According to r²SCAN, Mg2Ag7InSb2 (Cmmm) has a N(E_F) with SOC of 0.20 per eV per atom.

At the r²SCAN level, Ir1 Nd3 (Pnma) (remark: 4f levels left out) shows a N(E_F) with SOC of 0.92 per eV per atom.

According to r2SCAN+rVV10, As3 La6 Sb2 Te1 (C2/m) has a N(E_F) with SOC of 0.23 per eV per atom.

According to r²SCAN, Al1 Au4 Cu2 (I4/mmm) has a N(E_F) with SOC of 0.30 per eV per atom.

According to r2SCAN+rVV10, TlAuBr3 (Cmc21) has a N(E_F) with SOC of 0.11 per eV per atom.

At the r²SCAN level, Au6 Ga4 Sr1 (P-6m2) shows a N(E_F) with SOC of 0.30 per eV per atom.

According to r2SCAN+U, Br2 Cu3 F6 Sn1 (C2/m) has a N(E_F) with SOC of 0.19 per eV per atom.

At the r²SCAN level, Ga3 Pt12 Ti1 (P4/mmm) shows a N(E_F) with SOC of 0.54 per eV per atom.

According to r2SCAN+rVV10, CsZn4Sb3 (P4/mmm) has a N(E_F) with SOC of 0.08 per eV per atom.

According to r²SCAN, Hf1 Mg4 Pt5 (P4/mmm) has a N(E_F) with SOC of 0.40 per eV per atom and an atomisation energy per atom including spin-orbit effects of 4.76 eV per atom.

At the r²SCAN level, Ga5 Hf1 Rh6 (Cmmm) shows a N(E_F) with SOC of 0.27 per eV per atom.

According to r²SCAN, Au4 Ca1 Sr1 Zn2 (R-3m) has a N(E_F) with SOC of 0.43 per eV per atom.